{"formula": "LaNiO3", "sg": "P21/c", "expt.": "LaNiO3 (perovskite, R-3c): density 7.212 g/cm³ (from unit-cell volume)", "xc": "r²SCAN", "ρ [g/cm³]": 6.15, "energy above the convex hull of competing phases [meV/atom]": 78, "cohesive energy (E_coh) [eV/atom]": 5.83}
{"formula": "CuAu-ordered copper aluminum diselenide", "expt.": "CuAlSe2 (chalcopyrite, I-42d): density 4.7 g/cm³", "xc": "r2SCAN+rVV10", "ρ [g/cm³]": 4.84, "energy above the convex hull of competing phases [meV/atom]": 12, "cohesive energy (E_coh) [eV/atom]": 4.05}